{"compound": "HgPbBi", "space_group": "No. 156", "method": "LDA", "formation energy [eV/atom]": 0.05}